F-43m GaP(110) on R-3m NaErS2(10-14) by r2SCAN+rVV10 with HSE06 band edges (remark: 4f levels left out) → valence offset (film less substrate) 1.32 eV, conduction offset (film less substrate) 0.393 eV
rhombohedral Sc2B2O (R-3m, No. 166) by r2SCAN → shear modulus 169 GPa, Young's modulus 392 GPa